Calculated properties

PBE gives PtMg$_{2}$ (#225) a bulk modulus of 69 GPa.
EAM (force field) gives face-centered cubic Pd a bulk modulus of 195 GPa. In the lab, it shows a bulk modulus of 189 GPa (isothermal).
MACE-MPA-0 (machine-learned potential) predicts that Ba$_{3}$HfZr$_{2}$O$_{9}$ (#65) has a bulk modulus of 153 GPa.
PET-MAD-S 1.6 (machine-learned potential) gives MgZn$_{2}$S$_{2}$Se (#44) a bulk modulus of 65 GPa.
PBE predicts that LiPbP (#131) has a bulk modulus of 36 GPa.
PET-OMat-S (machine-learned potential) gives MnPt$_{2}$CoB$_{2}$ (#8) a bulk modulus of 156 GPa.
MACE-MPA-0 (machine-learned potential) gives WNbMo2 (Fm-3m) a bulk modulus of 317 GPa.
SevenNet-l3i5 (machine-learned potential) predicts that 2H-SiGe has a bulk modulus of 72 GPa.
PBEsol predicts that LaPb3 (Pm-3m) (on the lattice of LaSn3) has a bulk modulus of 84 GPa.
PBEsol gives ScGa$_{2}$Al$_{3}$N$_{6}$ (#12) a bulk modulus of 239 GPa.
MACE-MPA-0 (machine-learned potential) gives TiNb2CN2 (I4mm) a bulk modulus of 288 GPa.
BLYP gives half-Heusler NbFeBi (#216) a bulk modulus of 126 GPa.